DFT results

Formula & Symmetry & Method & Interband ε2 (0.5 eV) & Interband ε2 (0.75 eV) & Interband ε2 (1 eV) & Interband ε2 (1.25 eV) & Interband ε2 (1.5 eV) & Interband ε2 (2 eV) \\
\hline
Th3Ni4Si4 & Immm & r2SCAN & 53 & 38 & 29 & 25 & 19 & 17 \\
HfPdCuZn & F-43m & r2SCAN & 84 & 57 & 33 & 20 & 13 & 7.1 \\
WNiRhPt & I-4m2 & r2SCAN & 35 & 41 & 32 & 30 & 32 & 36 \\
Ba2MgAg3Ga4 & P-4m2 & r2SCAN & 71 & 37 & 33 & 27 & 22 & 12 \\